tetragonal GaCoFe (100) surface (I4mm, No. 107), slab thickness = 4.3 Å; DFT (r2SCAN); surface energy: 2.05 J/m2
tetragonal Ni2PdPtFe2 (101) surface (P4/mmm, No. 123), slab thickness = 5.1 Å; PBEsol+SOC (remark: doubtful: it includes the strain energy of another functional's geometry); surface energy: 2.29 J/m2
tetragonal GaTi3N (100) surface (P4/mbm, No. 127), slab thickness = 14.1 Å; r²SCAN+SOC (remark: doubtful: it includes the strain energy of another functional's geometry); surface energy: 2.21 J/m2
trigonal InCuAgAu (11-20) surface (P3m1, No. 156), slab thickness = 4.5 Å; SevenNet-0 (machine-learned potential); surface energy: 0.65 J/m2